Computed values

compound, system, theory, remark, result
vacuum-separated Hf0.5Zr0.5O2 (-111) slab containing 3 cation layers and constructed from the monoclinic structure (space group P21/c), "Hf and Zr in alternate planes, bare", one-shot HSE06 on r2SCAN+rVV10 orbitals and geometries, not checked against measurements; the k-mesh can miss a band edge, IP (average of both sides) 7.59 eV; electron affinity averaged over both surfaces 2.22 eV; theoretical E_g (counting any surface states) 5.4 eV
"t-ZrO2 (110) slab in vacuum (P42/nmc, 6 cation layers)", "indexed on a 3.6 × 3.6 × 5.2 Å cell, with 1 × (O replaced by 2 F) on each face per 26 Å² cell", r2SCAN+rVV10, the same calculation in HSE06 missed its lab check; it may have no barrier to the lower form; only metastable; the k-mesh can miss a band edge, ionisation potential from the bulk valence band maximum at the higher-vacuum-level face 8.53 eV; ionization energy from the bulk VBM at the surface with the lower vacuum level 8.48 eV
vacuum-separated HfO2 (010) slab containing 6 cation layers and constructed from the monoclinic structure (space group P21/c), with 1 × (O added as a peroxide) on each face per 26 Å² cell, HSE06 on r2SCAN+rVV10 geometries, not checked against measurements; the k-mesh can miss a band edge, IP (average of both sides) 9.03 eV; electron affinity averaged over both surfaces 3.45 eV; theoretical E_g (counting any surface states) 5.6 eV